Simulation summary

DFT-PBEsol gives Li2Ta3N5 [#12] a cell volume per atom of 10 Å³/atom.
r2SCAN+D3(BJ) gives a neutral I vacancy (next to 1 K, 3 Rb and 2 Tl) in Rb2KTlI4 [P2/m] (32-atom cell) a total spin magnetic moment of the cell of 1 μ_B and a maximum local spin moment of 0.163 μ_B.
DFT (r2SCAN) gives Ta3Cu2 [#69] a volumetric mass density of 14.25 g/cm³, an avg. NN distance rNN of 2.679 angstrom and a mean bond length at the Cu site for 14-fold coordination of 2.866 angstrom.
DFT (r2SCAN) predicts that NbNiSn(110) surface [#216] (6.3 Å thick) has an E_surf of 1.6 J/m².
SCAN+rVV10 predicts that a (100) film of NbPt (~9 Å thick, outermost Nb replaced by Ta) has an electronic density of states near the Fermi level (within about 0.2 eV) of 0.932 states/eV per atom.
DFT (r2SCAN) predicts that TiNb2Mo5 [#139] has an E_f of -0.1 eV/atom.
As measured, NbP (tetragonal, I41md) has a density of 6.5 g/cm³ (298 K). DFT (r2SCAN) predicts that NbP [#11] has a unit-cell parameter a of 3.201 angstrom, a b lattice parameter of 4.323 angstrom, a c-axis lattice parameter of 4.733 angstrom, a volumetric mass density of 6.675 g/cm³, an avg. NN distance rNN of 2.512 angstrom and a mean bond length at the Nb site for 7-fold coordination of 2.620 angstrom.
DFT (LDA) gives neutral antisite Si on the Ge sublattice (site 2 of 5) in SiGe5N8 [#6] (relative to the pure elements, supercell of 28 atoms) (remark: doubtful: it includes the strain energy of another functional's geometry) a formation energy of -2.4 eV.
DFT-PBEsol predicts that Mn3Co4Ga [I4/mmm] has a net spin moment of 1.5 μ_B/atom.
DFT-PBEsol gives a neutral Pd-site vacancy in LaPdBi2 [#12] (relative to the pure elements, supercell of 32 atoms) a formation energy of 0.8 eV.
DFT (r2SCAN) predicts that neutral H in an interstitial position in Y2Pt2Pd4B [#139] (36 atoms per supercell) has an electronic density of states near the Fermi level (within about 0.4 eV) of 0.358 states/eV per atom.
DFT-PBEsol gives Y2AuZn [#225] a cell volume per atom of 22 Å³/atom.
DFT (r2SCAN) gives a neutral Ni-site vacancy in V2NiAu [#123] (32 atoms per supercell) an electronic density of states near the Fermi level (within about 0.4 eV) of 1.001 states/eV per atom.
DFT (r2SCAN) predicts that a neutral Y-site vacancy in Mg3Y3PtCuZn [#143] (relative to the pure elements, supercell of 27 atoms) has a formation energy of 2.9 eV.
DFT-PBEsol gives the (010) surface of Ag2Zn2TeO6 [C2/m] (13.8 Å film) a computed Eg of 0.7 eV.
PBEsol+DMFT predicts that Co3RhAs4S4 [#146] has a long-time d-shell moment in the paramagnet (maximum over sites) of 0.000 μ_B and a highest instantaneous on-site magnetic moment of the d electrons of 1.324 μ_B.